DFT results

We ran HSE06+BSE on ordered LiTa0.5Nb0.5O3 (space group #44) and found that its EB of the lowest-lying direct exciton is 0.462 eV and its refractive index at 589 nm including excitonic effects is 2.160.
When ordered In0.5Ga0.5P0.75As0.25 (space group #160) is calculated with PET-OMat-S (machine-learned potential), the lowest ω_opt(Γ) (< 0 if imaginary) is 39.45 1/cm.
When Ag4SnBi (space group #216) is calculated with PET-MAD-S 1.6 (machine-learned potential), the enthalpy of formation is 0.11 eV atom⁻¹.
We ran mBEEF on MgScInS4 (space group #74) and found that its hole effective mass (harmonic mean over directions) is 0.525 m_e.
We ran GGA-PBEsol on CsTl2BiF6 (space group #146) and found that its enthalpy of formation is -2.19 eV atom⁻¹.
When LiTaIrAl (space group #216) (+4.5% biaxial strain in the (001) plane) is calculated with r2SCANh, the computed bandgap energy is 0.84 eV.
We ran r2SCAN0 on ordered Ge0.5Si0.5C (space group #115) (at 2.5 GPa) and found that its computed Eg (direct) is 3.599 eV.
When K2PdS2 (space group Cmc21) is calculated with r2SCAN-L, the computed bandgap energy is 1.21 eV.
We ran HISS+SOC on Na2NiSnTe4 (space group #82) and found that its average volume per atom is 30.8 Å^3/atom.
We ran SOGGA on Pb3Ge11 (space group R3m) and found that its density of states N(E) averaged over approximately EF ± 0.4 eV is 0.149 states/eV per atom.
We ran PET-OMat-S (machine-learned potential) on CdHgZn2Te4 (space group Cm) (-1% uniaxial strain along [100]) (remark: without LO-TO splitting) and found that its highest-frequency Γ mode without LO–TO splitting is 169 1/cm.
We ran HSE06+D3(BJ) on ordered In0.5Ga0.5Te (space group #156) (-2.4% biaxial strain in the (0001) plane) and found that its computed bandgap energy is 0.91 eV.